First-principles data

We ran DFT-LDA on ordered Cd0.5Zn0.5S0.5Se0.5 (P3m1, No. 156) (-1.5% biaxial strain in the (0001) plane, indexed on the ordered cell) and found that its lattice parameter along the a axis is 3.895 angstrom and its c-axis length is 6.757 angstrom.